## amorphous InGaZnO₄, O atom (bonded to 1 In and 2 Ga; 1.86 Å from the defect) at interstitial H (charge +1; as a hydroxyl; nearest metals Ga at 2.4 Å, Ga at 2.6 Å, In at 2.7 Å, In at 2.8 Å and In at 2.8 Å)
LAK on r2SCAN geometries results
remark: such values missed their lab check; a learned potential made the glass
¹⁷O quadrupolar coupling constant C_Q: 4.58 MHz